Calculations on the (100) surface of ScHfAg (Pnma) (9.5 Å film) with PBEsol yield a work function of 3.49 eV. Calculations on SrNi3O4 (Pm-3n) with HSE06 (remark: doubtful) yield a theoretical band gap of 1.73 eV. Calculations on tetragonal Ga5P4Sb (I-4, tetragonal) with HSE06 yield a theoretical band gap of 2.01 eV. With HISS, we obtain for tetragonal V3Au2 (110) (I4/mmm, tetragonal) (6.5 Å thick layer) (remark: doubtful: it includes the strain energy of another functional's geometry) a surface energy of 1.85 J/m2. With MACE-MPA-0 (machine-learned potential), we obtain for trigonal HfTi3Bi2P2 (P3m1, trigonal) a shear modulus (Hill average) of 58.56 GPa, a Young's modulus (Hill average) of 149.5 GPa, an elastic constant C11 of 158.9 GPa, an elastic constant C12 of 68.87 GPa, an elastic constant C13 of 94.71 GPa and an elastic constant C33 of 177.9 GPa. With PET-OMAD-S (machine-learned potential), we obtain for the neutral Ag vacancy (site 3 of 3) in tetragonal Ca4Ag3Bi8 (P-4m2, tetragonal) (30-atom supercell, elemental reference states) a formation energy of 0.53 eV. With HSE06+D3(BJ), we obtain for Sb substituting for Te (site 1 of 2) in In4Te2SeS (R3m) (1 in 8) (remark: doubtful: the cell isn't fully relaxed) a theoretical widest gap near the Fermi level of 0.809 eV and a theoretical gap between filled and empty levels of 0.000 eV. With r²SCAN, we obtain for the (010) surface of NaMn3O6 (C2/m) (12.6 Å film) an electron affinity of 4.12 eV. Calculations on a neutral O vacancy (1-fold site) in ScInW2O8 (P-3m1) (36-atom cell, from the pure elements) with PBEsol yield a formation energy of 4.93 eV. Calculations on a neutral Ni-on-Ru antisite in trigonal RuNiCuAl3 (P3m1, trigonal) (supercell of 36 atoms) with PBEsol yield a density of states within about 0.4 eV of the Fermi level of 0.416 states/eV per atom. With PBEsol, we obtain for a neutral In-on-Sb antisite in orthorhombic In4P3Sb (Pmm2, orthorhombic) (32-atom supercell, elemental reference states) a formation energy of 1.32 eV. With PBEsol, we obtain for a substitutional Pt impurity at the Pd site (next to 4 Hf and 8 Pd) in tetragonal HfMnPd6 (P4/mmm, tetragonal) (1/24 substitution) a substitution energy of -0.31 eV.